Compound & Symmetry & Theory & Remark & ΔH$_{mix}$ relative to Sb$_2$Ga$_2$SSe$_5$ (Cm) and Sb$_2$Ga$_2$STe$_5$ (Cm) [meV/atom] \\
\hline
Sb$_2$Ga$_2$STe$_3$Se$_2$ & Cm, monoclinic & PET-MAD-S 1.6 (machine-learned potential) & doubtful: it includes the strain energy of another functional's geometry & 17.92 \\